Calculated properties

Task: estimate the r²SCAN+rVV10 result for the reaction P=O + HF → P(F)-OH of one molecule with one P=O bond in P-doped amorphous SiO2 (PSG) with eight Si atoms for every P atom (simulation cell Si32P4O74) (at one 1.46 Å bond picked as typical, with the attacked P bonded to 4 O, and the double bond's O to 1 P, with the molecule beside it, before it reacts) (remark: the glass is a bond-switching model).
Answer: net Bader charge of the phosphorus atom under attack 3.80 e, Bader atomic charge of O in the double bond -1.48 e, net atomic charge of the molecule's F from Bader analysis -0.81 e and q_Bader(transferred H) 0.76 e